Calculated properties

crystal  symmetry  case  functional  remark  result
wurtzite CdSe  -  -1.2% biaxial strain parallel to (0001)  bond-order (force field)  without LO-TO splitting  highest zone-center phonon 233 cm⁻¹
willemite-II Si3N4  -  +0.5% biaxial strain parallel to (111)  PBE  doubtful  hole mass (harmonic mean over directions) 1.329 m_e
NiAs-type CrSb  -  P63/mmc symmetry prior to optimization  PBE  doubtful: a reported test of magnetic order or of stability may not show what is said of it  magnetic moment 1.40 μB per atom
AgCuAl2  R3m  -  EAM (force field)  doubtful: it relaxed to a cell whose proportions differ from the given one's by over 8%  shear modulus (Hill average) 35.37 GPa; Young's modulus (Hill average) 95.83 GPa; elastic constant C11 166.3 GPa; elastic constant C12 88.50 GPa; elastic constant C13 78.59 GPa; elastic constant C33 166.2 GPa
MnCoAlSi  F-43m  -  vdW-DF-C09  -  volume 11.1 Å³ per atom
Zr4S7Se  R3m  -  BLYP  -  calculated band gap 0.44 eV
ZrTi3Si4  Pm  -1% [010] uniaxial strain  MACE-MPA-0 (machine-learned potential)  -  energy relative to the unstrained cell 0.984 meV/atom; uniaxial stress, positive in tension -2.010 GPa
Hg2STe  P3m1  +0.5% biaxial strain parallel to (0001)  Stillinger-Weber (force field)  without LO-TO splitting  highest zone-center phonon 327 cm⁻¹
CuFe2Co2Ni7  P-4m2  -  MACE-MPA-0 (machine-learned potential)  -  lowest optical phonon at the zone centre (negative if imaginary) 109.7 cm⁻¹
ZrNbPd2Si4  Pm  -  PBEsol  -  formation energy -0.53 eV per atom
TaWMo6  Pm  +1% biaxial strain parallel to (001)  PBEsol  -  longest distance from Ta to its first shell of neighbours 2.775 Å; strain normal to the (001) plane -0.911 %
CaMgO2  Fd-3m  -  LDA (VWN)  doubtful: it includes the strain energy of another functional's geometry  energy relative to the P4/mmm order -77.41 meV/atom
Pb2ZrSnO6  Pmm2  +0.5% biaxial strain parallel to (001)  PBE  -  electron effective mass 0.46 electron masses
CoAl  Pm-3m  in the RhAl lattice  rSCAN  doubtful  magnetic moment 0.28 μB per atom
antifluorite Rb2Te  Fm-3m  -  PBEsol  -  static dielectric constant 6.0
TiBiSc2O6  R3  -  PBEsol  -  magnetic moment 0.10 μB per atom
Ti2TaNbN4  P2/m  -  PBE  -  shortest distance from Nb to its first shell of neighbours 2.209 Å; longest distance from Nb to its first shell of neighbours 2.211 Å
ZnSiO3  R32  -  rigid-ion Morse (force field)  without LO-TO splitting  highest zone-center phonon 920 cm⁻¹
Pb4Zr2Sb2O13  Imm2  -3.6% [100] uniaxial strain  PBEsol  doubtful  hole mass (harmonic mean over directions) 1.036 m_e
ZrReS2Te2  P-6m2  -  LDA  -  density of states within about 0.2 eV of the Fermi level 0.966 states/eV per atom
Sc3Y2N5  I4/mmm  -  PBE  -  elastic constant C44 140.2 GPa
PbSnZr2O6  P4/mmm  -  PBE  doubtful  hole mass (harmonic mean over directions) 0.458 m_e
W3NbS5Se3  P3m1  -  r²SCAN  doubtful: it includes the strain energy of another functional's geometry  formation energy -0.85 eV per atom
o-HfO2  Pca21  -  r²SCAN  doubtful: it includes the strain energy of another functional's geometry  energy relative to the fluorite structure -61.54 meV/atom